Calculated properties

monoclinic K2Te5 (space group #12) was studied in r²SCAN, where its shear sound speed (polycrystalline) equals 1.296 km/s and its ΘD (elastic) equals 128.3 K.

Within PET-OMat-S (machine-learned potential), monoclinic BaAu2SiS3Se (space group #5) (C2 site ordering, fraction of unlike pairs = 50%) is found to have a shear sound speed (polycrystalline) of 1.266 km/s and a ΘD (elastic) of 142.5 K.